DFT results

Measurements on K2SiF6 (hieratite, Fm-3m) find a density of 2.665 g/cm³ (synthetic). When demartinite (K2SiF6) is calculated with GGA-PBE, the density is 2.70 g/cm³, the energy above competing phases is 6 meV/atom and the cohesive energy is 4.61 eV/atom.
We ran r²SCAN+rVV10 on hexagonal BaTiS3 [P6_3/mmc] and found that its density is 4.10 g/cm³, its energy above competing phases is 11 meV/atom and its cohesive energy is 5.24 eV/atom.